{"formula": "AgLiPd2Zr2", "sg": "No. 38", "xc": "PET-OMat-S (machine-learned potential)", "remark": "doubtful: the cell and its end members may not have kept one structure", "mixing enthalpy with respect to I4mm ZrPdAg and I4mm ZrPdLi [meV/atom]": -8.079}